formula, system, theory, remark, result
"aqueous oxidation of the Si-H bond of SiH-H on an edge of a ten-atom cage cut from silicon and capped with H, as on a (100) face (a cluster model of silicon) by peracetic acid", "with 3 extra water molecules treated explicitly, 1 mol L⁻¹ etchant, oxidation via a multistep mechanism", r2SCAN-D4/SMD//B3LYP-D4, this method missed its lab check; the change with temperature is unreliable, "log10 of the Eyring rate per bond in s⁻¹ (80 °C, 1 mol/L of etchant) -1.3"
Ta interstitial in a-Ti₃₇Al₂₇C₃₆, "optimized from starting points in the largest free-volume pockets, avg. over sites", RPBE on r2SCAN geometries, the same calculation in r2SCAN missed its lab check; a learned potential made the glass; single hops understate the barrier to diffusion, barrier of the easiest single hop 1.63 eV; solution energy at the easiest hop's saddle (against bulk Ta) 1.68 eV
gas-phase dissociative electron attachment e⁻ + SiH3CH2SiH2Me → SiH2Me + CH2SiH3⁻, "parent molecule: 1,3-disilabutane", r2SCAN-D4//ωB97X-D3(BJ), not checked against measurements, thermochemical threshold energy at 0 K 2.62 eV
amorphous In-Ga-Zn oxide (In:Ga:Zn = 2:2:1), "Ga atom (bonded to 5 O at 1.87 to 2.14 Å), defect-free, quenched sample 6", HSE06 on r2SCAN geometries, such values missed their lab check; a learned potential made the glass, quadrupole coupling C_Q of ⁷¹Ga -11.6 MHz
a-InGaZnO (In:Ga:Zn = 3:1:1), "O atom (bonded to 4 In; 2.66 Å from the defect) at interstitial H (charge -1; as H on metal; nearest metals In at 1.8 Å, In at 2.2 Å, Ga at 2.6 Å, In at 2.8 Å and In at 3.4 Å)", r²SCAN, "not checked against measurements; a learned potential made the glass; usually not the lowest form at this charge; includes a lasting rearrangement of the glass; without the cell's charged background, about 0.2 eV higher per unit of positive charge; with the core hole its sign may differ", initial-state O 1s binding-energy shift (relative to its element's mean in the defect-free film) 0.20 eV; initial-state O 1s binding-energy shift (relative to the same atom without the defect) 0.01 eV
two-atom system of uncharged Fe and Pb in free space, for the lowest-energy unrestricted determinant found, scalar-relativistic PBE0, unlike r2SCAN's, net number of unpaired spins (0.4 Å apart) 0.00; net number of unpaired spins (1.2 Å apart) 4
bare Cu(111), "reaction [C2H3O2]* + MoO2Cl2 → Cl* + [C2H3O2]MoO2Cl* at a full inhibitor layer of acetic acid (bound by AcOH → C2H3O2* + ½ H2; 6.7 per nm²), 1.48 nm² cell", r2SCAN+rVV10, not checked against measurements, reaction energy (from the separated reactants to the adsorbed products) -0.74 eV
low quartz (silicon(IV) oxide), "F–P defect pair (F_O–P_Si), charge 0, atom: F with 1 Si at 1.58 Å, part of the defect", r2SCAN ΔSCF, "such values missed their lab check, which had only other elements", core-level F 1s binding-energy shift (relative to F on O's site at charge +1) -4.14 eV; initial-state part of the F 1s shift (relative to F on O's site at charge +1) -4.34 eV; final-state (screening) part of the F 1s shift (relative to F on O's site at charge +1) 0.20 eV